{"formula": "TaSTe", "sg": "R3m", "case": "on the lattice of MoSTe", "xc": "PBE+D3(BJ)", "mean density of states in a window of roughly ±0.2 eV centred on EF [states/eV per atom]": 1.283, "average electron speed at the Fermi level [10⁵ m/s]": 1.930}
{"formula": "TaYLi", "sg": "P6₃/mmc", "xc": "PBE", "mean density of states in a window of roughly ±0.2 eV centred on EF [states/eV per atom]": 1.264}
{"formula": "TaHfSe₂Te₂", "case": "isolated sheet, +4% uniaxial strain along a shortest lattice vector", "xc": "r2SCAN", "mean density of states in a window of roughly ±0.2 eV centred on EF [states/eV per atom]": 0.450}
{"formula": "Co₅Gd", "sg": "P6/mmm", "case": "-1.5% uniaxial strain along [0001]", "xc": "LAK", "mean density of states in a window of roughly ±0.2 eV centred on EF [states/eV per atom]": 1.165, "spin polarization near EF [%]": -68.77, "maximum atom-resolved spin moment [Bohr magnetons]": 6.524}